Simulation summary

* a-Si3N4 with 4.3 NH2/nm² and 4.3 NH/nm², C atom (bonded to 3 H and N; C-N 1.46 Å) of intact adsorbed Zr(NMe2)4, coverage = 0.86/nm2: r²SCAN+rVV10 (remark: one small patch, and a learned potential made the glass; the surface is metastable, as it has a lower form; partly dissociated, with a bond stretched by over 18%; a bond of the surface opens) min. C-H bond distance 1.09 Å, longest C–H bond 1.10 Å, height above the topmost non-hydrogen atom of the adsorbate-free surface 0.5 Å
* OH-terminated amorphous Al2O3 (7.2 OH nm⁻²), C atom (in CH3; bonded to 3 H, and to Al of the surface) of reacted InMe3 (split into C2H6In (on O) and CH3 (on Al)), coverage = 0.90/nm2: r²SCAN+rVV10 (remark: one small patch, and a learned potential made the glass; the surface is metastable, as it has a lower form; other products may be lower) min. C-H bond distance 1.09 Å, longest C–H bond 1.10 Å, adsorbate–substrate bond distance d(C–Al) 1.97 Å, height above the topmost non-hydrogen atom of the adsorbate-free surface 0.2 Å
* adsorbate-free Ru(0001), C atom (in C2H5; bonded to 3 H and C; one of 2 alike) of the adsorbed product of the step ZnEt* → Zn* + Et* (earlier: ZnEt2 dissociates at its bond to Et), coverage = 0.99/nm2: r²SCAN+rVV10 (remark: the product may have lower forms) min. C-H bond distance 1.09 Å, longest C–H bond 1.10 Å, interatomic distance between bonded C atoms 1.54 Å, height above the topmost non-hydrogen atom of the adsorbate-free surface 3.0 Å
* adsorbate-free Mo(110), C atom (in C2H5Zn; bonded to 2 H, C and Zn) of the adsorbed product of the step ZnEt2 → ZnEt* + Et*, coverage = 0.89/nm2: r²SCAN+rVV10 (remark: the product may have lower forms) min. C-H bond distance 1.09 Å, longest C–H bond 1.10 Å, interatomic distance between bonded C atoms 1.53 Å, interatomic distance between bonded C and Zn atoms 1.97 Å, height above the topmost non-hydrogen atom of the adsorbate-free surface 4.0 Å